Calculated properties

LAK with a full core hole on r²SCAN geometries gives the O atom (of those within 4 Å) whose 1s level changes most at an O vacancy (charge 0) in amorphous Ga-Zn oxide (Ga:Zn = 2:1) (remark: such values missed their lab check; a learned potential made the glass; some sites include a lasting rearrangement of the glass) an O K-edge XAS centroid (528–548 eV, 1 eV broadening, calibrated to the measured ZnO peak, averaged over the 13 O sites bonded to 3 Ga) of 538.77 eV, a site-averaged O K-edge NEXAFS centroid for the 3 atoms with a first coordination shell of 1 Ga and 3 Zn (528–548 eV window, 1 eV broadening, calibrated to the experimental peak position of ZnO) of 538.39 eV, an O K-edge XANES onset energy shift with respect to the same atom in the defect-free host, 32-site average of -0.33 eV, a change in onset energy of an atom's O K-edge absorption on introducing the defect, lowest of 32 sites of -1.08 eV, a maximum signed shift among 32 sites of the O K-edge NEXAFS onset from that of the same atom in the defect-free cell of 0.54 eV and a spread (1 s.d.) of the X-ray absorption onset shift at the oxygen K edge among 32 sites of 0.41 eV.

r²SCAN with half a core hole gives the O atom (of those within 4 Å) whose 1s level changes most at an O vacancy (charge +2) in a-InGaZnO (In:Ga:Zn = 2:3:1) (remark: such values missed their lab check; a learned potential made the glass; some sites include a lasting rearrangement of the glass) a site-averaged O K-edge NEXAFS centroid for the 8 atoms with a first coordination shell of 2 In and 1 Ga (528–548 eV window, 1 eV broadening, calibrated to the experimental peak position of ZnO) of 538.70 eV, a normalized first moment of the O K-edge absorption spectrum over 528–548 eV (1 eV broadening, calibrated to the measured ZnO peak, 5-site average for O bound to 2 In, 1 Ga and 1 Zn) of 538.39 eV, a site-averaged O K-edge NEXAFS centroid for the 7 atoms with a first coordination shell of 1 In and 2 Ga (528–548 eV window, 1 eV broadening, calibrated to the experimental peak position of ZnO) of 538.89 eV, a normalized first moment of the O K-edge absorption spectrum over 528–548 eV (1 eV broadening, calibrated to the measured ZnO peak, 4-site average for O bound to 1 In, 2 Ga and 1 Zn) of 538.93 eV, an O K-edge XANES onset energy shift with respect to the same atom in the defect-free host, 36-site average of -0.07 eV and a change in onset energy of an atom's O K-edge absorption on introducing the defect, lowest of 36 sites of -1.24 eV.

LAK with a full core hole on r²SCAN geometries gives a random O atom in a-InGaZnO (In:Ga:Zn = 2:1:2) (defects: none) (remark: such values missed their lab check; a learned potential made the glass) an O K-edge XAS centroid (528–548 eV, 1 eV broadening, calibrated to the measured ZnO peak, averaged over 56 sites) of 538.45 eV, an O K-edge XANES centroid energy (min. of 56 sites, range 528–548 eV, broadening 1 eV, calibrated to the expt. ZnO peak) of 537.91 eV, an O K-edge absorption centroid (528–548 eV, 1 eV broadening, calibrated to the measured ZnO peak, maximum over 56 sites) of 539.12 eV, an O K-edge centroid scatter (1σ, 56 sites) of 0.27 eV and a site-averaged O K-edge NEXAFS centroid for the 5 atoms with a first coordination shell of 2 Ga and 1 Zn (528–548 eV window, 1 eV broadening, calibrated to the experimental peak position of ZnO) of 538.72 eV.